LAK on r2SCAN geometries gives an O atom (neighbours Ga at 1.81 Å (which has 4 O), Zn at 1.97 Å (4 O), In at 2.15 Å (5 O); 2.81 Å from the defect) at an O vacancy (charge +1; the missing O was bonded to 2 In and 1 Ga; nearest metals Ga at 1.3 Å, In at 1.9 Å, In at 2.7 Å, Ga at 3.3 Å and Zn at 3.6 Å) in reduced-density amorphous InGaZnO4 (ρ = 5.53 g cm⁻³) (remark: a learned potential made the glass; this form is never the stable one in HSE06) a s-projected atomic spin population (PAW sphere) of 0.003 electrons and a p spin population ρ_p inside the atom's PAW sphere of 0.052 electrons.